With LDA, we obtain for a vertical heterostructure of anti-aligned MoS₂ (bottom, AbA) and WS₂ (top, CbC) monolayers (bottom-to-top site notation, anions capitalized, strained to a shared in-plane lattice, under an external field D/ε0 along the layer normal, positive from bottom to top, ions frozen) (remark: not checked against measurements) an energy relative to AbA BaB stacking at -2 V/nm of 27.52 meV per unit cell, an energy relative to AbA BaB stacking at -1 V/nm of 27.55 meV per unit cell, an energy relative to AbA BaB stacking at -0.4 V/nm of 27.56 meV per unit cell, an energy relative to AbA BaB stacking at 0 V/nm of 27.56 meV per unit cell, an energy relative to AbA BaB stacking at 0.4 V/nm of 27.57 meV per unit cell and an energy relative to AbA BaB stacking at 1 V/nm of 27.57 meV per unit cell.